Calculated properties

Compound & Symmetry & System & observed & Functional & Result \\
\hline
In4Al2B2Sb3As5 & Amm2 & +1.12% shear strain between [100] and [010] & - & r²SCAN & average nearest-neighbor distance 2.381 angstrom; shortest Al–neighbor distance in the first coordination shell 2.449 angstrom; distance from Al to its farthest first-shell neighbor 2.619 angstrom \\
rock-salt LiH & - & - & bulk modulus = 36 GPa (NaCl) & PET-OMAD-S (machine-learned potential) & compression modulus 37 GPa \\
rhombohedral GaP & R$\bar{3}$m & (0001) plane strained biaxially by +1.5%, remaining dimensions unchanged & unstrained GaP (F-43m): smallest direct gap = 2.88 eV (0 K, optical absorption) & HSE06@PBE & calculated minimum direct energy gap 1.805 eV \\
hexagonal AlN & P6$_{3}$/mmc & initial structure: NiAs type & - & PET-OMat-S+D3(BJ) (machine-learned potential) & relative energy vs. the wurtzite polymorph 269.6 meV atom⁻¹ \\